crystal  symmetry  theory  remark  formation enthalpy [eV atom⁻¹]
Hf2TiMoN2  Amm2  RPA@r2SCAN  -  -1.04
C12H12Cl12  P-1  SevenNet-l3i5 (machine-learned potential)  doubtful: it includes the strain energy of another functional's geometry  -0.18
Ag2Ir5  I4/mmm  HSE06  -  0.15
IrPbTe4  P2/m  rVV10  -  -0.14